{"formula": "Ag2FeI4", "sg": "I-42m, #121", "xc": "r2SCAN+U+rVV10", "energy of formation [eV/atom]": -0.3}
{"formula": "TlSO3F", "sg": "Pnma", "xc": "r2SCAN", "energy of formation [eV/atom]": -1.6}
{"formula": "NbNi2S3", "sg": "P2_1/m, #11", "xc": "r2SCAN+rVV10", "energy of formation [eV/atom]": -0.8}
{"formula": "La2TaIr4Si3", "sg": "P-4m2, #115", "xc": "r2SCAN", "energy of formation [eV/atom]": -1.0}